Crystal & Space group & Case & Theory & Isomer shift against Ru metal (Ru) [mm/s] & Quadrupole coupling (Ru) [mm/s] & Field gradient Vzz (Ru) [×10²¹ V/m²] & Field gradient's asymmetry (Ru) \\
\hline
intermetallic Ru$_2$PdAl$_3$ & P4/mmm, #123 & 99Ru Mössbauer spectrum & r²SCAN & -0.43 & 0.18 & 2.33 & 0.00 \\